At the HISS level, O-deficient site (V_O) with added H close to the a-ZrO2/a-Al2O3 interface (0.1 Å into the a-Al2O3 from interface 1) (remark: one site in one model; includes a wider rearrangement of the stack; a lower structure may be missing; the passivant doesn't stay bonded at the defect; its depth differs with its charge; not checked against measurements) shows a binding energy (positive if bound) relative to a free H atom (Fermi level at the VBM of amorphous ZrO2) of 6.20 eV and a binding energy (positive if bound) relative to a free H atom (Fermi level at mid-gap of amorphous ZrO2) of 3.28 eV.
At the HISS level, Al on Si's site with added H near the interface of nitrided SiO2 on 4H-SiC(11-20) (Δz = 2.1 Å into 4H-SiC from interface 1) (remark: one site in one model; its depth differs with its charge; not checked against measurements) shows a binding energy (positive if bound) relative to a free H atom (charge 0 before and after) of 4.46 eV, a binding energy (positive if bound) relative to a free H atom (Fermi level at the VBM of 4H-SiC) of 4.46 eV, a binding energy (positive if bound) relative to a free H atom (Fermi level at mid-gap of 4H-SiC) of 3.10 eV and a binding energy (positive if bound) relative to a free H atom (Fermi level at the CBM of 4H-SiC) of 1.26 eV.